gamma-Ti3O5 (C2/c), +3% shear strain between [010] and [100] by MACE-MPA-0 (machine-learned potential) => energy difference ΔE with respect to the unstrained lattice 1.674 meV per atom, shear stress τ 1.671 GPa
Sr<sub>5</sub>Ag intermetallic (P4/mmm), +2% biaxial strain in the (100) plane by DFT-PBEsol (remark: doubtful) => energy difference ΔE with respect to the unstrained lattice 4.631 meV per atom
1T''-niobium ditelluride, -0.5% biaxial strain in the (100) plane by PET-OMat-S (machine-learned potential) => energy difference ΔE with respect to the unstrained lattice 0.270 meV per atom, mean in-plane stress σ<sub>∥</sub> (positive = tensile) -0.320 GPa
Cu2HgSiSeTe3 (Cm), +2% biaxial strain in the (100) plane by DFT-r2SCAN => energy difference ΔE with respect to the unstrained lattice 7.162 meV per atom, mean in-plane stress σ<sub>∥</sub> (positive = tensile) 2.174 GPa
D019 MoIr<sub>3</sub>, -1% biaxial strain in the (0001) plane by MACE-MPA-0 (machine-learned potential) => energy difference ΔE with respect to the unstrained lattice 7.648 meV per atom, mean in-plane stress σ<sub>∥</sub> (positive = tensile) -8.673 GPa
AgCu (P4/mmm), -2% uniaxial strain along [100] by EAM (force field) => energy difference ΔE with respect to the unstrained lattice 4.020 meV per atom, uniaxial normal stress (compression negative) -4.574 GPa
cesium rubidium platinum hydride (CsRbPtH<sub>4</sub>) (I-4m2), +2% uniaxial strain along [100] by DFT-PBEsol => energy difference ΔE with respect to the unstrained lattice 0.277 meV per atom, uniaxial normal stress (compression negative) 0.206 GPa
Hf<sub>3</sub>Br<sub>2</sub>Cl<sub>4</sub> (P3m1), -0.75% biaxial strain in the (0001) plane by PET-OMat-S+D3(BJ) (machine-learned potential) => energy difference ΔE with respect to the unstrained lattice 1.070 meV per atom, mean in-plane stress σ<sub>∥</sub> (positive = tensile) -1.070 GPa
CoNi<sub>7</sub> intermetallic (Fm-3m), -0.5% biaxial strain in the (001) plane by MACE-MPA-0 (machine-learned potential) => energy difference ΔE with respect to the unstrained lattice 0.474 meV per atom, mean in-plane stress σ<sub>∥</sub> (positive = tensile) -1.407 GPa
vanadium tungsten germanide (VW<sub>4</sub>Ge<sub>3</sub>) (I4/mcm), +0.75% biaxial strain in the (001) plane by SevenNet-0 (machine-learned potential) => energy difference ΔE with respect to the unstrained lattice 1.437 meV per atom, mean in-plane stress σ<sub>∥</sub> (positive = tensile) 2.090 GPa
A15 niobium stannide, +3% biaxial strain in the (001) plane, other dimensions held by MACE-MPA-0 (machine-learned potential) => energy difference ΔE with respect to the unstrained lattice 32.73 meV per atom, mean in-plane stress σ<sub>∥</sub> (positive = tensile) 8.819 GPa
Nb<sub>15</sub>In intermetallic (Pm-3m), +4.5% shear strain between [001] and [110] by PET-OMat-S (machine-learned potential) => energy difference ΔE with respect to the unstrained lattice 1.278 meV per atom, shear stress τ 0.621 GPa
In<sub>5</sub>N<sub>2</sub>As<sub>2</sub>Sb (R3m), -1% uniaxial strain along [0001] by DFT-PBEsol => energy difference ΔE with respect to the unstrained lattice 0.805 meV per atom, uniaxial normal stress (compression negative) -1.045 GPa
titanium ruthenium silicide (Ti<sub>2</sub>RuSi<sub>2</sub>) (P4/mbm), -2.4% uniaxial strain along [100] by PET-OMAD-S (machine-learned potential) => energy difference ΔE with respect to the unstrained lattice 3.707 meV per atom, uniaxial normal stress (compression negative) -3.260 GPa
scandium gallium aluminum nitride (ScGa<sub>2</sub>AlN<sub>4</sub>) (Pm), +2.25% shear strain between [100] and [010] by PET-OMat-S (machine-learned potential) => energy difference ΔE with respect to the unstrained lattice 1.560 meV per atom, shear stress τ 1.806 GPa
Al<sub>8</sub>N<sub>4</sub>AsP<sub>3</sub> (Cm), +0.75% uniaxial strain along [010] by DFT-PBEsol => energy difference ΔE with respect to the unstrained lattice 0.359 meV per atom, uniaxial normal stress (compression negative) 1.148 GPa
wurtzite indium(III) antimonide, +1.12% shear strain between [11-20] and [0001] by DFT-PBEsol => energy difference ΔE with respect to the unstrained lattice 0.214 meV per atom, shear stress τ 0.181 GPa
barium zirconium nitride (BaZrN<sub>2</sub>) (R-3m), -0.8% biaxial strain in the (10-10) plane by DFT-r2SCAN => energy difference ΔE with respect to the unstrained lattice 2.380 meV per atom, mean in-plane stress σ<sub>∥</sub> (positive = tensile) -2.813 GPa
shandite-type Co<sub>3</sub>Sn<sub>2</sub>S<sub>2</sub>, -1.5% biaxial strain in the (10-10) plane, other dimensions held by PET-OMat-S (machine-learned potential) => energy difference ΔE with respect to the unstrained lattice 5.690 meV per atom, mean in-plane stress σ<sub>∥</sub> (positive = tensile) -4.029 GPa
La2Sn2O7 (Fd-3m), +0.75% shear strain between [001] and [110] by PET-OMat-S+D3(BJ) (machine-learned potential) => energy difference ΔE with respect to the unstrained lattice 0.201 meV per atom, shear stress τ 0.618 GPa
niobium molybdenum titanium oxide (NbMoTi<sub>2</sub>O<sub>8</sub>) (C222), -3% biaxial strain in the (001) plane by PET-OMat-S (machine-learned potential) => energy difference ΔE with respect to the unstrained lattice 11.97 meV per atom, mean in-plane stress σ<sub>∥</sub> (positive = tensile) -4.901 GPa
Co<sub>7</sub>Ni<sub>5</sub> intermetallic (Pmm2), +3% uniaxial strain along [001], other dimensions held by HISS (remark: doubtful) => energy difference ΔE with respect to the unstrained lattice -26.08 meV per atom, uniaxial normal stress (compression negative) 4.473 GPa
C<sub>6</sub>H<sub>11</sub>NO<sub>2</sub> (P-1), +1% uniaxial strain along [010] by rVV10 => energy difference ΔE with respect to the unstrained lattice -0.042 meV per atom
Ag<sub>2</sub>Al<sub>2</sub>S<sub>3</sub>Te (C2), -0.8% uniaxial strain along [001] by DFT-PBEsol => energy difference ΔE with respect to the unstrained lattice 0.173 meV per atom, uniaxial normal stress (compression negative) -0.293 GPa